First-principles data

MoOCl4* → MoCl4* + O* on Mo(110) already carrying 14.3 × 10¹⁴ Zn adatoms/cm², simulation cell of 1.12 nm² in the surface plane; r2SCAN+rVV10//rev-vdW-DF2 (remark: the same calculation in rev-vdW-DF2 missed its lab check on clean surfaces' barriers; only an estimate, as no saddle converged; it binds differently on the clean surface); change in transition-state energy from the clean surface, with both energies relative to the gas: 4.68 eV
the reaction Ru(dmbd)(CO)3* → Ru(CH3C(CH2)C(CH2)CH2)(CO)3* + H* on Ru(10-15) precovered with 5.9 NH per nm², 1.69 nm² cell, dmbd: 2,3-dimethylbutadiene; r2SCAN+rVV10//rev-vdW-DF2 (remark: the same calculation in rev-vdW-DF2 missed its lab check on clean surfaces' barriers; the barrier may be far too high, as the path may not begin at the reactant's lowest pose; the layer rearranges into a higher form than its reference, and a lower one may exist; the search may have missed a lower arrangement of the layer; the clean surface was searched harder than the layer; further bonds break past the saddle); change in transition-state energy from the clean surface, with both energies relative to the gas: 1.96 eV
the reaction Ir(CH2CHCH2)3* → Ir(CH2CHCH2)2(CH2CCH2)* + H* on Ir(111) precovered with 1.9 CH2CHCH2 per nm², 1.61 nm² cell; rev-vdW-DF2 (remark: this method missed its lab check on clean surfaces' barriers; it binds differently on the clean surface); change in transition-state energy from the clean surface, with both energies relative to the gas: 0.32 eV
the reaction Rh(MeCp)(chd)* → Rh(cyclo[C(CH2)CHCHCHCH])(chd)* + H* on Rh(111) precovered with 7.6 O per nm², 1.57 nm² cell, chd: 1,3-cyclohexadiene; rev-vdW-DF2 (remark: this method missed its lab check on clean surfaces' barriers; the layer has a lower arrangement that the search missed; the barrier may be too high, as the path starts above the reactants' lowest state; the layer rearranges into a higher form than its reference, and a lower one may exist; the search may have missed a lower arrangement of the layer; it binds differently on the clean surface); change in transition-state energy from the clean surface, with both energies relative to the gas: 0.71 eV